r2SCAN meta-GGA run on interstitial N at the coincidence interface of RuAl(110) with N-terminated TiN(111), one solute atom per 1.64 nm², matched at 13:21 surface cells, rotated by 11.3°, TiN strained by 1.7% and -1.2% (remark: not checked against measurements; an idealized interface, with no sites tried inside the TiN; the host has moments that may be an artifact) finished: ΔEFS of an interstitial solute, bulk RuAl site to TiN fracture surface (negative if bound) = 0.17 eV
r2SCAN meta-GGA run on carbon incorporated interstitially at the coincidence phase boundary between (110)-oriented RuAl and (0001)-oriented titanium, 1.26 nm² of interface per solute atom, supercell with 10:18 surface cells, rotation angle 5.3°, in-plane strains in Ti of -2.2% and -4.2% (remark: not checked against measurements; an idealized interface, with no sites tried inside the Ti; a lower, rearranged form isn't counted; the conductor would break within itself first) finished: free-surface segregation energy from an interstitial site in bulk RuAl (negative if bound) (solute on the Ti fracture surface) = -1.50 eV